{"compound": "D019 AlTi3(10-11) surface", "system": "6.7-Å-thick slab", "method": "HSE06", "E_vac − E_F [eV]": 4.04}
{"compound": "monoclinic SnRhTe(0 0 1) surface", "space_group": "#14", "system": "12.0-Å-thick slab", "method": "HSE06", "E_vac − E_F [eV]": 4.50}
{"compound": "hexagonal Ni6Ge2Si(10-10) surface", "space_group": "#189", "system": "22.2-Å-thick slab", "method": "r2SCAN", "E_vac − E_F [eV]": 4.90}
{"compound": "orthorhombic Au5Pt(0 1 0) surface", "space_group": "#65", "system": "17.9-Å-thick slab", "method": "HSE03", "remark": "doubtful: the k-mesh, or the interpolation on it, may be too coarse", "E_vac − E_F [eV]": 5.04}
{"compound": "Cr3C2", "space_group": "Cmcm", "system": "(110) surface, 10.7 Å film", "method": "HSE06", "E_vac − E_F [eV]": 4.16}
{"compound": "tetragonal Cu4As(1 0 1) surface", "space_group": "#87", "system": "9.3-Å-thick slab", "method": "PBEsol", "E_vac − E_F [eV]": 4.38}
{"compound": "Pd4AuSn", "space_group": "C2/m", "system": "(010) surface, 7.9 Å film", "method": "HSE06", "E_vac − E_F [eV]": 4.71}
{"compound": "FeCoGaSi", "space_group": "F-43m", "system": "(110) surface, 7.9 Å film", "method": "LDA", "E_vac − E_F [eV]": 5.15}
{"compound": "tetragonal Fe2MnB(1 0 0) surface", "space_group": "#82", "system": "8.3-Å-thick slab", "method": "HSE06", "E_vac − E_F [eV]": 4.09}
{"compound": "hexagonal Mg3Ca(10-11) surface", "space_group": "#194", "system": "11.8-Å-thick slab", "method": "HSE06", "E_vac − E_F [eV]": 3.46}
{"compound": "tetragonal In3Y4Mg(1 0 0) surface", "space_group": "#139", "system": "13.1-Å-thick slab", "method": "HSE06", "E_vac − E_F [eV]": 3.77}
{"compound": "rhombohedral BiSn2Zn(11-20) surface", "space_group": "#160", "system": "8.7-Å-thick slab", "method": "LDA", "E_vac − E_F [eV]": 4.34}
{"compound": "tetragonal ZrNiP2(1 0 0) surface", "space_group": "#129", "system": "3.6-Å-thick slab", "method": "PBEsol", "E_vac − E_F [eV]": 4.55}
{"compound": "trigonal Pt2LaSrP2(11-20) surface", "space_group": "#164", "system": "6.2-Å-thick slab", "method": "HISS", "remark": "doubtful", "E_vac − E_F [eV]": 3.79}
{"compound": "monoclinic BiIrSb(1 0 0) surface", "space_group": "#14", "system": "12.2-Å-thick slab", "method": "rev-vdW-DF2", "E_vac − E_F [eV]": 4.59}
{"compound": "Sc2AsSe", "space_group": "R-3m", "system": "(11-20) surface, 3.8 Å film", "method": "HSE06", "E_vac − E_F [eV]": 3.23}
{"compound": "CoTe2", "space_group": "C2/m", "system": "(100) surface, 9.6 Å film", "method": "PBEsol", "E_vac − E_F [eV]": 4.79}
{"compound": "cubic GaCoRuV(1 1 0) surface", "space_group": "#216", "system": "8.2-Å-thick slab", "method": "PBEsol", "E_vac − E_F [eV]": 4.69}
{"compound": "monoclinic In4Ni3(0 0 1) surface", "space_group": "#12", "system": "9.8-Å-thick slab", "method": "r2SCAN", "E_vac − E_F [eV]": 4.23}
{"compound": "Ni2ZrGe2", "space_group": "I4/mmm", "system": "(100) surface, 5.7 Å film", "method": "HSE12s", "E_vac − E_F [eV]": 4.43}
{"compound": "hexagonal InTi2(11-20) surface", "space_group": "#194", "system": "7.0-Å-thick slab", "method": "LDA", "E_vac − E_F [eV]": 4.54}
{"compound": "Rb4PtAs2", "space_group": "R-3m", "system": "(11-20) surface, 11.6 Å film", "method": "PBEsol", "E_vac − E_F [eV]": 2.19}
{"compound": "monoclinic CuPtLa3(0 1 0) surface", "space_group": "#12", "system": "8.1-Å-thick slab", "method": "optB88-vdW", "E_vac − E_F [eV]": 3.12}
{"compound": "Ga-III(1 1 0) surface", "space_group": "#139", "system": "9.9-Å-thick slab", "method": "LDA", "E_vac − E_F [eV]": 4.57, "measured": "Ga (Cmce): work function 4.2 eV (metallic)"}